Simulation summary

MnMo<sub>2</sub>B<sub>2</sub> (space group #127)
functional: DFT (r2SCAN)
E<sub>f</sub>: -0.50 eV atom⁻¹

CsSi<sub>8</sub>H (space group #10)
functional: DFT (r2SCAN)
E<sub>f</sub>: -0.04 eV atom⁻¹

GaYAs<sub>2</sub> (space group #26)
functional: DFT (r2SCAN)
E<sub>f</sub>: -0.79 eV atom⁻¹

Zr<sub>2</sub>BAs (space group #194)
functional: DFT (r2SCAN)
E<sub>f</sub>: -0.99 eV atom⁻¹

ordered Mg<sub>0.5</sub>Hg<sub>0.5</sub>S (space group #115)
functional: DFT (r2SCAN)
E<sub>f</sub>: -0.92 eV atom⁻¹

Y<sub>3</sub>NaSe<sub>4</sub> (space group #166)
functional: DFT (r2SCAN)
E<sub>f</sub>: -2.00 eV atom⁻¹

CeCo4B4-type Rh<sub>4</sub>HoB<sub>4</sub>
functional: DFT (r2SCAN)
E<sub>f</sub>: -0.65 eV atom⁻¹

Pb<sub>2</sub>Y<sub>2</sub>Ca<sub>4</sub>CO (space group #123)
functional: revTPSS
E<sub>f</sub>: -1.09 eV atom⁻¹

In<sub>2</sub>HgSe<sub>2</sub>Br<sub>3</sub> (space group #2)
functional: r2SCAN+rVV10
E<sub>f</sub>: -0.69 eV atom⁻¹

SnP<sub>2</sub>O<sub>7</sub> (space group #176)
functional: hybrid DFT (HSE06)
E<sub>f</sub>: -2.15 eV atom⁻¹

Zr<sub>2</sub>HfO (space group #52)
functional: DFT (r2SCAN)
E<sub>f</sub>: -1.49 eV atom⁻¹

CuSr<sub>2</sub>Si (space group #160)
functional: r2SCAN+rVV10
E<sub>f</sub>: -0.34 eV atom⁻¹

PbSb<sub>4</sub>Te<sub>7</sub> (space group #164)
functional: rev-vdW-DF2
E<sub>f</sub>: -0.16 eV atom⁻¹

SnMgN<sub>2</sub> (space group #65)
functional: hybrid DFT (HSE06)
E<sub>f</sub>: -0.31 eV atom⁻¹

V<sub>2</sub>GaMnO<sub>8</sub> (space group #2)
functional: r2SCAN+U
E<sub>f</sub>: -2.21 eV atom⁻¹

SnO<sub>2</sub> (space group #132)
functional: r2SCAN+rVV10
E<sub>f</sub>: -1.20 eV atom⁻¹
expt.: SnO2 (rutile, P42/mnm): formation enthalpy = -138.8 kcal/mol